First-principles data

r2SCAN predicts that KZn4Sb3 (space group P4/mmm) has a net spin moment of 0.00 μB per atom.